{"compound": "titanium trialuminide", "system": "slab model of the (111) surface, about 9 Å thick, with Pt for the outermost Al", "method": "DFT-r2SCAN", "density of states N(E) averaged over approximately EF ± 0.2 eV [states/eV per atom]": 0.632}
{"compound": "Hf4CuZn3", "space_group": "P4/mmm", "system": "(110) surface, 11.4 Å film", "method": "DFT-r2SCAN", "density of states N(E) averaged over approximately EF ± 0.2 eV [states/eV per atom]": 0.886}
{"compound": "tetragonal lanthanum nickel silicide LaNi2Si2(100)", "space_group": "P4/nmm", "system": "8.1 Å film", "method": "r²SCAN+rVV10", "density of states N(E) averaged over approximately EF ± 0.2 eV [states/eV per atom]": 0.400}
{"compound": "monoclinic Sr4RhPt intermetallic", "space_group": "C2/c", "system": "(001) slab, 11.1 Å film", "method": "WC", "density of states N(E) averaged over approximately EF ± 0.2 eV [states/eV per atom]": 0.467}
{"compound": "RuIr3Co intermetallic", "system": "slab model of the (001) surface, about 10 Å thick (on the ordered crystal's own axes), with Ni for the outermost Ir", "method": "HSEsol", "density of states N(E) averaged over approximately EF ± 0.2 eV [states/eV per atom]": 0.469, "spin polarization ratio near the Fermi energy [%]": -4.44, "largest local magnetic moment (spin contribution) [Bohr magnetons]": 2.286}
{"compound": "VCr2", "space_group": "Cmcm", "system": "(010) surface, 18.2 Å film", "method": "DFT-PBEsol", "density of states N(E) averaged over approximately EF ± 0.2 eV [states/eV per atom]": 0.703}
{"compound": "Ni2Sn3 intermetallic", "system": "slab model of the (0001) surface, about 11 Å thick, with Co for the outermost Ni", "method": "HSE12", "density of states N(E) averaged over approximately EF ± 0.2 eV [states/eV per atom]": 0.385, "spin polarization ratio near the Fermi energy [%]": 0.16, "largest local magnetic moment (spin contribution) [Bohr magnetons]": 1.934}
{"compound": "trigonal Nb2Ru intermetallic", "space_group": "P-3m1", "method": "DFT (LDA)", "density of states N(E) averaged over approximately EF ± 0.2 eV [states/eV per atom]": 0.509}
{"compound": "TaRh2Al intermetallic", "system": "slab model of the (110) surface, about 10 Å thick, with Ga for the outermost Al", "method": "DFT-HSE06", "density of states N(E) averaged over approximately EF ± 0.2 eV [states/eV per atom]": 0.517}
{"compound": "Pd3AsSe", "space_group": "C2/m", "system": "(001) surface, 19.2 Å film", "method": "HSE03", "density of states N(E) averaged over approximately EF ± 0.2 eV [states/eV per atom]": 0.515}
{"compound": "SrPt2GaAl", "space_group": "I-4m2", "system": "(100) surface, 6.3 Å film", "method": "WC", "density of states N(E) averaged over approximately EF ± 0.2 eV [states/eV per atom]": 0.433}
{"compound": "CoNiCu2", "space_group": "R3m", "system": "(11-20) surface, 3.7 Å film", "method": "DFT-r2SCAN", "density of states N(E) averaged over approximately EF ± 0.2 eV [states/eV per atom]": 0.553, "spin polarization ratio near the Fermi energy [%]": -44.82, "largest local magnetic moment (spin contribution) [Bohr magnetons]": 2.089}